With PBEsol, we obtain for Al substituting for Si in BaSi2 (P4332) (1 in 32) (remark: doubtful: the moment doesn't fit the electron count, so bands are partly filled on this k-mesh) a cell spin magnetic moment of 0.750 μ_B and a largest single-site spin moment (m_max) of 0.080 μ_B.
Calculations on substitutional Sb on the Ti site (SbTi) in ramsdellite titanium dioxide (#62) (6.25% Sb doping) with PBEsol yield a cell spin magnetic moment of 0.963 μ_B and a largest single-site spin moment (m_max) of 0.098 μ_B.
With LDA, we obtain for a neutral vacant Mg site (VMg) in ordered K0.5Na0.5MgP (#99) (calculated in a cell of 24 atoms) (remark: doubtful) a cell spin magnetic moment of 0.220 μ_B and a largest single-site spin moment (m_max) of 0.032 μ_B.
Calculations on substitutional Cd on the Al site (CdAl) in AlTiNbO6 (#9) (1/4 substitution) with BEEF-vdW yield a cell spin magnetic moment of 0.999 μ_B and a largest single-site spin moment (m_max) of 0.621 μ_B.
Calculations on substitutional Mo on the Al site (MoAl) in calcium titanate-type magnesium aluminate (1/12 substitution) with r2SCAN+D3(BJ) yield a cell spin magnetic moment of 3 μ_B and a largest single-site spin moment (m_max) of 1.827 μ_B.
Calculations on substitutional Sb on the Hf site (SbHf) (next to 6 Se) in a sheet of ordered Hf0.6Zr0.4S0.8Se1.2 (1/6 substitution) with PBEsol (remark: doubtful: the moment doesn't fit the electron count, so bands are partly filled on this k-mesh) yield a cell spin magnetic moment of 0.593 μ_B and a largest single-site spin moment (m_max) of 0.059 μ_B.
With r2SCAN, we obtain for substitutional I on the Te site (ITe) (next to 3 In, 2 Pb and 1 Th) in ThIn2PbTe4 (#10) (1/16 substitution) (remark: doubtful: the moment doesn't fit the electron count, so bands are partly filled on this k-mesh) a cell spin magnetic moment of 0.834 μ_B and a largest single-site spin moment (m_max) of 0.165 μ_B.
Calculations on substitutional Hg on the Cu site (HgCu) in 2H-ScCuO2 (#194) (1/8 substitution) with AK13 yield a cell spin magnetic moment of 0.999 μ_B and a largest single-site spin moment (m_max) of 0.251 μ_B.
Calculations on substitutional N on the O site (NO) (site 1 of 2) in LiGaMn2O6 (#146) (16.7% N doping) with N12 yield a cell spin magnetic moment of 5 μ_B and a largest single-site spin moment (m_max) of 2.594 μ_B.
With r2SCAN, we obtain for Ba substituting for Cs in Cs2PtF4Cl2 (I4/mmm) (1 in 8) a cell spin magnetic moment of 0.934 μ_B and a largest single-site spin moment (m_max) of 0.135 μ_B.
With vdW-DF2, we obtain for substitutional Ag on the Mg site (AgMg) in magnesium germanium phosphide (#122) (10% Ag doping) (remark: doubtful: the moment doesn't fit the electron count, so bands are partly filled on this k-mesh) a cell spin magnetic moment of 0.870 μ_B and a largest single-site spin moment (m_max) of 0.108 μ_B.
With r2SCAN, we obtain for substitutional Zn on the Cu site (ZnCu) in cuprous aluminum tetrachloride (#82) (12.5% Zn doping) a cell spin magnetic moment of 1 μ_B and a largest single-site spin moment (m_max) of 0.441 μ_B.
With r2SCAN, we obtain for substitutional As on the C site (AsC) in magnesium cyanamide (#166) (1/8 substitution) a cell spin magnetic moment of 1 μ_B and a largest single-site spin moment (m_max) of 0.241 μ_B.
With HSE06, we obtain for a neutral vacant Sr site (VSr) (site 3 of 3) in Sr6Sn2O (#14) (calculated in a cell of 36 atoms) (remark: doubtful) a cell spin magnetic moment of 2 μ_B.
Calculations on neutral Al on the Ga site (AlGa) in MnGaAlO4 (#63) (calculated in a cell of 28 atoms) with r2SCAN+rVV10 (remark: not the ground state) yield a cell spin magnetic moment of 20 μ_B and a largest single-site spin moment (m_max) of 4.428 μ_B.
Calculations on Cu substituting for Ni in MgNiO2 (Pmmm) (1 in 8) with revPBE0 yield a cell spin magnetic moment of 1 μ_B and a largest single-site spin moment (m_max) of 1.701 μ_B.